{"compound": "isolated V adatom on Au(100)", "method": "r2SCAN+rVV10", "ΔEex (exchange with a surface atom) [eV]": -0.525}
{"compound": "thermal ALD of W on W(110) from WF6, then HI, then H2", "system": "doses: 10 Pa for 2 s then 100 Pa for 10 s then 100 Pa for 10 s, with 5 s purges", "method": "a mean-field microkinetic model on RPBE//rev-vdW-DF2 (worse than guessing on published processes)", "remark": "this model missed its lab check", "lower bound of the atomic layer deposition temperature window, scanned over 50–400 °C [°C]": 200, "top of the ALD temperature window over a 50 to 400 °C sweep [°C]": 400}
{"compound": "cubic Ni", "space_group": "No. 225", "system": "free-standing [110] NW (diameter 0.87 nm), 14-atom repeat unit, axial transport at 300 K", "method": "r2SCAN on rescaled PBEsol geometries", "remark": "not checked against measurements", "ballistic quantum conductance at ΔEF = -0.2 eV [G₀]": 11.6, "ballistic quantum conductance at ΔEF = -0.1 eV [G₀]": 11.2, "ballistic quantum conductance at ΔEF = +0.1 eV [G₀]": 12.8, "ballistic quantum conductance at ΔEF = +0.2 eV [G₀]": 13.0}
{"compound": "quartz (SiO2)", "space_group": "No. 154", "system": "aluminum–nitrogen complex (Al_Si–N_O), ground-state configuration in each charge state", "method": "HSE06", "remark": "the pair may not be bound; the supercell may bias an open shell's anisotropy; not checked against measurements", "change in formation energy per unit tensile biaxial strain in the (001) plane for charge state -1 with the Fermi level at the valence band maximum [meV/%]": -57, "lowest slope of formation energy vs. tensile strain among defect orientations, uniaxial stress along [100], charge -1, Fermi level at the valence band maximum [meV/%]": -42, "max ∂E_form/∂ε for [100] uniaxial stress, tension positive, maximum taken over orientations, charge state q = -1, εF = VBM [meV/%]": -11}